formula	method	remark	SD over sites of the (0/-2) CTL above the VBM [eV]
interstitial O in amorphous In-Ga-Zn oxide (In:Ga:Zn = 1:4:1)	HSE06	a learned potential made the glass; not checked against measurements, and a related check on crystals missed	0.30